Simulation summary

In2Ga2SSe3 in Pm, isolated sheet, 1 layer by r2SCAN+D3(BJ) (remark: doubtful) → hole effective mass (harmonic mean over directions) 3.369 m0
Lu3ScH4O4Se4 in Cm by GGA-PBEsol → hole effective mass (harmonic mean over directions) 0.685 m0, mixing energy relative to LuHOSe and ScHOSe in the P21/m structure 3.316 meV/atom
RaSb2O6 in P-31m by LDA (remark: doubtful) → hole effective mass (harmonic mean over directions) 1.887 m0
CaMgN12 in F222 by r²SCAN (remark: doubtful) → hole effective mass (harmonic mean over directions) 4.025 m0
Sr2Te3Se3 in Cm by r2SCAN+rVV10 (remark: doubtful) → hole effective mass (harmonic mean over directions) 0.432 m0
Li4Zn2SiGeS8 in C2 by LDA → hole effective mass (harmonic mean over directions) 0.661 m0
Bi2Sb2Te3Se3, sheet by GGA-PBEsol (remark: doubtful) → hole effective mass (harmonic mean over directions) 0.276 m0
In2GeTe6 in C2/c by GGA-PBEsol → hole effective mass (harmonic mean over directions) 0.781 m0, G_H 7.75 GPa, Young's modulus (Voigt–Reuss–Hill average) 19.77 GPa, Hill-averaged Poisson ratio 0.275, longitudinal sound speed in the polycrystalline material 2.191 km s⁻¹